Computed values

triclinic Hg$_7$Cd$_8$TaTe$_8$Se$_8$ (P1, #1); r2SCAN+rVV10; modulus of rigidity (G): 12 GPa; Young's modulus: 32 GPa
Ag2ZnSiSe4 (I-4); DFT-r2SCAN; modulus of rigidity (G): 16 GPa; Young's modulus: 44 GPa
InGa2AlO6 (C2/m); r2SCAN+rVV10; modulus of rigidity (G): 69 GPa; Young's modulus: 180 GPa
tetragonal FeCo$_4$ (I4/m, #87); DFT-r2SCAN; modulus of rigidity (G): 109 GPa; Young's modulus: 278 GPa